Calculated properties

cubic Cu (copper) [Fm-3m, No. 225], substitutional Si-P pair (both on Cu sites), supercell with 108 lattice sites; PBEsol on rescaled r2SCAN geometries (remark: the same calculation in r2SCAN missed its lab check on indium's pairs in Cu and Ag); maximum binding energy among the configurations examined (attraction positive): -0.019 eV
[Co(NH3)6]²⁺(aq), S = 3/2 state in an octahedral environment; B3LYP-D4/C-PCM with 12 explicit outer waters (remark: a structure keeps a stray imaginary mode); Co–NH₃ distance (mean): 2.203 Å; number of hydrogen bonds accepted from the solute by outer-shell water molecules: 6; number of hydrogen bonds donated to the solute by outer-shell water molecules: 0.00
trigonal Al3Ni2 [P-3m1, No. 164], off-center substitutional F at the Al site, Al site, Wyckoff position 2d; r2SCAN + defect scattering theory (remark: not checked against measurements); Tr(Δρ0)/(3c) (c → 0): 28.1 μΩ cm per at.%; residual resistivity increase per at.% of defects along [100], dilute limit: 22.1 μΩ cm per at.%; residual resistivity increase per at.% of defects along [001], dilute limit: 40.1 μΩ cm per at.%
bare C54-TiSi2(001), N atom (bonded to 2 H and N) of intact adsorbed N2H4, coverage 0.64 per nm²; PBEsol ΔSCF on r2SCAN+rVV10 geometries (remark: not checked against measurements; the thin slab distorts; the surface is metastable, as it has a lower form); vacuum-referenced N 1s binding-energy shift (work function of the adsorbate-free surface added) vs. gas-phase N2H4 (N bonded to 2 H and N): -2.11 eV
tetragonal (P42/nmc) ZrO2 with Sc on 6.25% of the cation sites and compensating vacancies on 1.56% of the O sites, clamped to the polar phase's (111) plane at +1% biaxial strain, in its own lowest orientation, one quasi-random Zr30Sc2O63 cell; r2SCAN+rVV10 (remark: not checked against measurements); one third of the trace of the optical dielectric tensor: 5.04
methyl-terminated amorphous SiO2 with residual OH (2.8 Si-CH3 and 1.4 OH per nm²), a model of SiOCH, reaction O-H* + Ru(cymene)(chd) → O-Ru(cymene)(chd·H)* (Ru(cymene)(chd) = (1,3-cyclohexadiene)(p-cymene)ruthenium) at a full inhibitor layer of bis(dimethylamino)dimethylsilane (bound by SiMe2(NMe2)2 + H* → SiC4H12N* + C2H7N; 0.7 per nm²), A = 1.45 nm², P = 10 Pa; transition-state theory on rev-vdW-DF2//r2SCAN+rVV10 (remark: not checked against measurements; from a constrained structure, not a true saddle; one patch of a glass that a learned potential made; the product can fall back, so it assumes a further step that takes 1 s; the slab may have a lower form; with estimated vibrations); log10 of the net turnover frequency in s⁻¹ at 150 °C, neglecting competing reactions: -17.8; log10 of the net turnover frequency in s⁻¹ at 250 °C, neglecting competing reactions: -15.2; log10 of the net turnover frequency in s⁻¹ at 350 °C, neglecting competing reactions: -14.9
gaseous MoCl3(NH2)⁺, cation of: amidotrichloromolybdenum; ωB97M-V//ωB97X-D3(BJ); 2S+1 (ground state): 2
isolated TiO2(112) slab of 6 cation layers cleaved from bulk anatase (I41/amd), with 1 × (2 N in place of 3 O) per side per cell, in-plane cell area 29 Å²; HSE06 on r2SCAN+rVV10 geometries (remark: not checked against measurements; the k-mesh can miss a band edge); mean ionization potential (IP) of the top and bottom surfaces: 7.40 eV; electron affinity referenced to the mean vacuum level of the two surfaces: 3.73 eV; theoretical E_gap (counting any surface states): 3.67 eV
polar orthorhombic (Pca21) Hf0.5Zr0.5O2 with Al on 12.5% of the cation sites and Nb on 12.5% of the cation sites, stress-free, one quasi-random Hf12Zr12Al4Nb4O64 cell; r2SCAN+rVV10; effective CN of Al: 5.4; mean bond length around Al: 1.929 Å; effective CN of Hf: 6.4; mean bond length around Hf: 2.112 Å; effective CN of Zr: 6.3; mean bond length around Zr: 2.123 Å
fragmentation pathway [SnF(OH)3]⁺ → Sn(OH)3 + [F]⁺ (gas phase); ωB97M-V//ωB97X-D3(BJ) (remark: not checked against measurements); E_diss at 0 K: 11.14 eV
HBr-adsorbed Ge(100) (θ = 6.3 HBr/nm², clean starting surface: p(2×2), buckled dimers), 1.28 nm² surface cell; r2SCAN+rVV10 (remark: a rebuilt layer, which a real surface needn't reach; from a provisional projection); average ICOHP of the Br-Ge bonds for added Br coordinated to 1 Ge: -5.66 eV; mean Br-Ge bond order (ICOBI) for added Br bonded to 1 Ge: 0.90
amorphous InGaZnO4 with a low mass density of 4.75 g cm⁻³, In atom (bonded to 5 O and 1 H; to 5 O without the defect; 1.90 Å from the defect) at interstitial H (charge -1; as H on metal; nearest metals Zn at 1.7 Å, In at 1.9 Å, In at 3.4 Å, Zn at 3.5 Å and Ga at 3.5 Å); HSE06 on r2SCAN geometries (remark: such values missed their lab check, which had only other elements; a learned potential made the glass; usually not the lowest form at this charge; includes a lasting rearrangement of the glass); indium-115 quadrupolar coupling C_Q: 332 MHz
isolated system of one neutral silicon atom and one neutral iridium atom, lowest-energy spin-unrestricted solution found; scalar-relativistic r2SCAN; spin-squared expectation value ⟨S²⟩ at 0.25 Å: 0.76; spin-squared expectation value ⟨S²⟩ at 0.3 Å: 3.75; spin-squared expectation value ⟨S²⟩ at 0.35 Å: 3.75; spin-squared expectation value ⟨S²⟩ at 0.4 Å: 0.76; spin-squared expectation value ⟨S²⟩ at 0.45 Å: 0.76; spin-squared expectation value ⟨S²⟩ at 0.5 Å: 0.76
Si4O5N2 on Si(001), Si dangling bond (backed by three Si, a centre of the Pb family) with P in place of the Si near the interface, 0.9 Å into the Si from interface 1; HISS (remark: one site in one model; shallow levels aren't counted); defect charge stable across the Si bandgap: 0.00 e
4H-carborundum, O_i, overall spin moment 1 μB when the defect charge is +1, 0 μB when it is 0, metastable arrangement when it is 0; HISS (remark: the carrier changes its orbital on the way; from an extrapolated curve; such barriers missed their lab check, and real ones can be far lower); Eb,p (classical, CC diagram, q = 0 before capture): 0.12 eV; Marcus activation energy for hole capture by the defect in charge state 0: 0.05 eV
baddeleyite-type hafnium dioxide; optB88-vdW//rev-vdW-DF2 (remark: not checked against measurements); heat of formation at 298 K from solid hafnium and O2 gas at 1 bar, with harmonic phonons: -3.756 eV/atom
bare α-Al2O3(0001), reaction AlCl3 → AlCl2* + Cl* (dissociative adsorption), 1.37 nm² cell; r2SCAN+rVV10; ZPE correction to the adsorption energy of the unreacted adsorbed state: 0.04 eV
ZrO2(-111) (monoclinic, clean surface), C atom (in C2H3O2; bonded to 2 O and C) of reacted acetic acid (split into C2H3O2 (on Zr) and H (on O)), θ = 0.75 nm⁻²; HSE06 ΔSCF on r2SCAN+rVV10 geometries (remark: its lab check passed, but had no case like this; other products may be lower; less sure, as electrons probably drifted into a level that the hole pulls down); C 1s core-level binding energy (CLBE, from the surface's pre-adsorption vacuum level, aligned to one measured peak): 294.22 eV
gas-phase dissociative electron attachment e⁻ + SiHMe3 → SiMe3 + H⁻; r2SCAN-D4//ωB97X-D3(BJ) (remark: not checked against measurements); minimum energy thermochemically required for the reaction at 0 K: 3.13 eV
Al2O3 on Ga-terminated GaAs(001), Ga atom (bonded to 3 O at 1.93 to 2.09 Å and 2 As at 2.58 to 2.64 Å; 0.1 Å into the GaAs from the interface) in a stack; PBEsol ΔSCF on HSE06 geometries (remark: atoms' shifts narrowly missed their lab check; one small model of the interface); EB − ⟨EB⟩ for Ga 2p (average taken inside the GaAs): 0.40 eV; Ga 2p BE shift due to initial-state effects, relative to the average BE inside the GaAs: -0.39 eV; screening contribution to the Ga 2p binding energy shift relative to the average in the GaAs interior: 0.79 eV
Cu_Ga defect near the interface between amorphous Al2O3 and the amorphous InGaZnO4 beneath it, a-InGaZnO4 side of interface 1, d = 1.9 Å; HISS (remark: one site in one model; includes a wider rearrangement of the stack; its depth differs with its charge; the same calculation in HSE06 missed its lab check); Et − Ev (+2/0), a-InGaZnO4: 1.80 eV
unsupported ultrathin film of rutile-phase GeO2 (P42/mnm) consisting of 4 cation planes parallel to (110), (2×1) surface cell of 36 Å², 1 NH3 adsorbed per side; r2SCAN+rVV10 (remark: not checked against measurements); effective coordination number in cation layer 1 from the surface, averaged over both faces: 5.6; effective coordination number in cation layer 2 from the surface, averaged over both faces: 6.0
dissociative attachment of an electron to an isolated Zn(NCO) molecule yielding NCO⁻ and atomic Zn; ωB97M-V//ωB97X-D3(BJ) (remark: not checked against measurements); minimum energy thermochemically required for the reaction at 0 K: -1.60 eV
LaCl3 bulk phase [P63/m], etch reaction LaCl3(s) + CH3COOH(g) → LaCl2(CH3COO)(g) + HCl(g); RPBE//r2SCAN+rVV10 (remark: only r2SCAN+rVV10 has a lab check's verdict); overall reaction energy per atom removed: 1.31 eV
Si (elemental silicon), (Zn_Si–As_Si) defect complex, charge -1, atom: Zn with 3 Si at 2.34 Å and 1 As at 2.46 Å, part of the defect; r2SCAN ΔSCF (remark: such values missed their lab check, which had only other elements; one k-point can split like atoms by about 0.3 eV); Zn 2p BE shift referenced to the zinc-on-silicon defect with charge -2: 0.53 eV; initial-state term of ΔEB(Zn 2p) (reference: Zn on the Si site, defect charge -2): 0.33 eV; final-state contribution to the Zn 2p core-level shift relative to Zn on the Si site in charge state -2: 0.20 eV
the gas-phase reaction As(OMe)3 + H2O → As(OH)(OMe)2 + MeOH; PBE0-D3(BJ); imaginary frequency of the transition state (absolute value): 124 cm^-1; d(O-H) of the breaking bond in the transition state: 1.561 Å; d(As-O) of the breaking bond in the transition state: 2.138 Å; r‡(O···H), forming: 1.008 Å; r‡(As···O), forming: 2.065 Å
180° ferroelectric domain wall on (110) in tetragonal PbTiO3; r2SCAN+rVV10; mean Pb bond length in the bulk-like region of a domain: 2.644 Å; mean Ti bond length in the bulk-like region of a domain: 1.929 Å; average lead bond length at the domain wall: 2.838 Å; average titanium bond length at the domain wall: 1.928 Å; ⟨d(Pb)⟩, saddle point of wall motion: 2.758 Å; ⟨d(Ti)⟩, saddle point of wall motion: 1.954 Å
amorphous In-Ga-Zn-O (In:Ga:Zn = 1:3:6), O atom (neighbours Ga at 1.78 Å (which has 3 O), Ga at 1.85 Å (4 O), Zn at 2.10 Å (5 O); 3.04 Å from the defect) at an O vacancy (charge +1; the missing O was bonded to 1 Ga and 3 Zn; nearest metals Ga at 1.8 Å, Zn at 1.9 Å, Zn at 2.1 Å, Zn at 2.6 Å and Ga at 3.1 Å); LAK on r2SCAN geometries (remark: a learned potential made the glass; this form is never the stable one in HSE06); atomic s spin population ρs in the PAW sphere: 0.003 electrons; on-site p spin magnetisation within the PAW radius: 0.048 electrons
reactant complex (RC) for the ligand-exchange reaction Ir(CH2CHCH2)(CO)3 + BH3 → IrH(CO)3 + BH2CH2CHCH2 in the gas phase, S = 0; r2SCAN-D4//ωB97X-D3(BJ) (remark: not checked against measurements); enthalpy relative to the separated reactants at 298 K: -48.4 kJ mol⁻¹
excess Mo atom in non-crystalline Ti42C17N41, largest-void insertion with ionic relaxation, mean of the per-site values; DFT (r2SCAN) (remark: a learned potential made the glass); atoms-in-molecules (AIM) charge on Mo at the saddle of the easiest diffusion jump: 1.16 e; atoms-in-molecules (AIM) volume of Mo at the saddle of the easiest diffusion jump: 15.0 Å3; local magnetic moment of Mo at the transition state of the lowest-barrier jump: 0.3 Bohr magnetons; nearest-neighbour distance of Mo at the saddle point of the lowest-barrier hop: 2.02 Å
dissociation of PF2⁻ into PF and F⁻ in the gas phase; ωB97M-V//ωB97X-D3(BJ) (remark: not checked against measurements); E_diss at 0 K: 2.63 eV
gas-phase reaction SnMe3(OEt) → SnMe3 + OEt; PBE0-D3(BJ); interatomic distance from tin to the oxygen atom of the leaving ligand in the reactant: 1.985 Å; total WMBO to the leaving ligand: 0.69; inverse compliance constant of the breaking bond: 294 N/m; net Bader charge on the leaving group in the reactant: -0.68 e; De to unrelaxed fragments: 354 kJ mol⁻¹